Computed values

RbCd4As3 (space group R-3m) | r2SCAN meta-GGA | net magnetization 0.00 μB/atom
SrSi6 (space group Cmcm) | r2SCAN meta-GGA | net magnetization 0.00 μB/atom
CaPb3 (space group Pm-3m) | r2SCAN meta-GGA | net magnetization 0.00 μB/atom
Ac3PbC (space group Pm-3m) | r²SCAN+rVV10 | net magnetization 0.00 μB/atom
AuCu3-type YTl3 (space group Pm-3m) | r2SCAN meta-GGA | net magnetization 0.00 μB/atom
TlCa2IrO6 (space group C2/m) | r2SCAN meta-GGA | net magnetization 0.00 μB/atom
YMg2Au3 (space group P-3m1) | r2SCAN meta-GGA | net magnetization 0.00 μB/atom
TiWB3 (space group Cmcm) | r2SCAN meta-GGA | net magnetization 0.00 μB/atom
antifluorite Rb2O | r²SCAN+rVV10 | net magnetization 0.00 μB/atom
InCr(BO3)2 (space group R-3) | r²SCAN+U+rVV10 (remark: the magnetic order is undecided) | net magnetization 0.30 μB/atom
Ca2InTaO6 (space group P21/c) | r2SCAN meta-GGA | net magnetization 0.00 μB/atom
ScP3O9 (space group Cc) | r2SCAN meta-GGA | net magnetization 0.00 μB/atom